Compound  Space group  System  Method  Defect formation enthalpy ΔH_f [eV]
Al3In4As4Sb3  R3m, #160  V_As⁰ center (site 1 of 4), 42-atom simulation cell, with respect to the elemental phases  MACE-MPA-0 (machine-learned potential)  1.59